Task: estimate the r²SCAN result for a Zn atom (bonded to 4 O; 3.42 Å from the defect) at an O vacancy (charge 0; the missing O was bonded to 3 In and 1 Ga; nearest metals In at 1.6 Å, In at 2.2 Å, In at 2.5 Å, Ga at 2.6 Å and Zn at 3.4 Å) in low-density a-InGaZnO₄ (ρ = 4.75 g/cm³) (remark: not checked against measurements; a learned potential made the glass; with the core hole its sign may differ).
Answer: Zn 1s binding energy shift in the initial-state approximation, relative to the Zn mean in the pristine film -0.28 eV and initial-state zinc 1s core-electron binding energy minus that of the same atom without the defect -0.08 eV